First-principles data

r²SCAN predicts that H diffusion along the Σ11 (113)[1-10] symmetric tilt grain boundary in bcc Mo (remark: this method missed its lab check) has a segregation energy from its most stable site in bulk Mo (negative if bound) of -0.92 eV.